Computed values

formula, space group, system, theory, remark, result
Fe2AlSi (iron aluminum silicide), "P4/mmm, #123", -, HSE06, -, calculated Eg 0.00 eV
Bi6O8S, "R-3, #148", -, AM05, doubtful: it includes the strain energy of another functional's geometry, heat of formation -1.05 eV/atom
ordered InSbSe1.5Te1.5, "C2/m, #12", -, r²SCAN+D3(BJ), -, heat of formation -0.33 eV/atom
NbW4Mo intermetallic, "Cmm2, #35", "(010) facet, film thickness 13.4 Å", HSE06, -, N(E) within ~0.2 eV of EF 0.495 states/eV per atom
1T-NbS2, -, "point defect Li_Nb, 1-in-9 replacement", HISS, -, N(E) within ~0.4 eV of EF 0.327 states/eV per atom
CrRh2Co intermetallic, "I4/mmm, #139", "(100) facet, film thickness 3.7 Å", r2SCAN, -, total magnetic moment per atom 1.63 μB per atom
Pt2AgB, R3m, "(11-20) surface, 7.6 Å film", r2SCAN, -, surface formation energy 1.40 J/m2
ordered Ba0.5Sr0.25Ca0.25TiO3, "I4mm, #107", -, WC, doubtful: it includes the strain energy of another functional's geometry, heat of formation -3.19 eV/atom
K2PtTeSe, "C2/m, #12", -, HSE06, -, mixing enthalpy with respect to Immm K2PtTe2 and Immm K2PtSe2 15.59 meV/atom
In7N2PAs4, Imm2, -, r2SCAN, -, a 4.089 Å; lattice parameter b 4.091 Å; lattice constant c 39.79 Å
Hf2Ti2SnS10 (hafnium titanium tin sulfide), -, "point defect As_S (next to 1 Sn and 2 Ti) in a sheet, 1-in-30 replacement", r²SCAN+rVV10, doubtful, energy of substitution 2.64 eV
Ga5NP3As, "R3m, #160", "(11-20) facet, film thickness 3.8 Å", PBEsol, -, electron affinity (EA) 3.64 eV
ordered Sc0.25In0.25Al0.5N, "P3m1, #156", "neutral point defect Va_N (next to 3 Al and 1 In), 32-atom supercell, elemental reference states", TPSS, doubtful: it includes the strain energy of another functional's geometry, formation enthalpy 4.09 eV
ZrTiIr2Co2Zn2, P-4m2, "neutral Ti-on-Ir antisite, 32-atom cell", PBEsol, -, N(E) within ~0.4 eV of EF 0.501 states/eV per atom; spin polarization ratio near the Fermi energy 7.59 %; total spin magnetic moment of the cell 0.972 μB; largest atomic spin magnetic moment 0.465 μB
Pd4Cu3Sn2 intermetallic, "C2/m, #12", -, r2SCAN, -, heat of formation -0.32 eV/atom
Co6Ni7Cu intermetallic, "P3m1, #156", -, OFR2, -, N(E) within ~0.4 eV of EF 1.046 states/eV per atom; spin polarization ratio near the Fermi energy -66.11 %; largest atomic spin magnetic moment 1.769 μB